First-principles data

Task: estimate the r²SCAN result for ScTiNi in Pnma.
Answer: real part of the dielectric function at 633 nm 3.1 and Im(ε) at 633 nm 17

Q: What does r²SCAN give for NbWMo in C2/m?
A: The imaginary dielectric function ε2 (interband only) at 3 eV is 21 and the imaginary dielectric function ε2 (interband only) at 5 eV is 24.

Q: What does r²SCAN+rVV10 give for SrMg2Bi2 in C2/m?
A: The magnitude of e²qQ/h at the Mg site is 1.83 MHz, the highest ν_NQR(Mg) is 0.544 MHz, the principal EFG component Vzz at the Bi site is 14.1 ×10²¹ V/m², the EFG asymmetry parameter η at the Bi site is 0.36, the magnitude of e²qQ/h at the Bi site is 144 MHz and the highest ν_NQR(Bi) is 23.8 MHz.

Q: What does r²SCAN give for Ba2CuZn6Al in R-3m?
A: The Ba 5p orbital occupancy per atom is 6.0, the DOS-weighted average of E − EF over occupied Ba 5p states is -13.89 eV, the Cu 3d orbital occupancy per atom is 9.8, the DOS-weighted average of E − EF over occupied Cu 3d states is -3.42 eV, the Zn 3d orbital occupancy per atom is 10 and the DOS-weighted average of E − EF over occupied Zn 3d states is -7.45 eV.

Task: estimate the r²SCAN result for SrMg2In2 in I4/mmm.
Answer: reflectance at 450 nm 44 %, reflectance at 550 nm 60 %, reflectance at 633 nm 67 % and reflectance at 650 nm 67 %

Q: What does r²SCAN+rVV10 give for Cs2Tl2TeSe2 in C2/m?
A: The ΔE(VB1–VB2) is 0.05 eV.

Q: What does r²SCAN give for SrCaCl2F2 in P4/nmm?
A: The electron effective mass in the ab plane is 0.49 mₑ and the effective electron mass in the c direction is 1.2 mₑ.

Task: estimate the HSE06 result for C15H17N3O4S in P21.
Answer: calculated min. direct gap 3.91 eV and calculated fundamental gap including spin–orbit effects 3.91 eV

Task: estimate the r²SCAN result for HfNbZn2 in P4/mmm.
Answer: stiffness coefficient c11 204 GPa, stiffness coefficient c12 103 GPa, stiffness coefficient c13 104 GPa, stiffness coefficient c33 183 GPa, stiffness coefficient c44 109 GPa and stiffness coefficient c66 33.9 GPa

Q: What does r²SCAN+U give for V4O5F7 in P21?
A: The dNN(V–O) is 1.62 Å and the dNN(V–F) is 1.85 Å.

Q: What does r²SCAN+rVV10 give for Sr3GeN in Pm-3m?
A: The principal EFG component Vzz at the Sr site is -19.6 ×10²¹ V/m², the EFG asymmetry parameter η at the Sr site is 0.00, the magnitude of e²qQ/h at the Sr site is 144 MHz, the highest ν_NQR(Sr) is 24.1 MHz, the principal EFG component Vzz at the Ge site is 0.00 ×10²¹ V/m² and the principal EFG component Vzz at the N site is 0.00 ×10²¹ V/m².

Task: estimate the r²SCAN result for Ca2Ir3AuGa4 in P-4m2.
Answer: reflectance at 450 nm 54 %, reflectance at 550 nm 61 %, reflectance at 633 nm 63 % and reflectance at 650 nm 63 %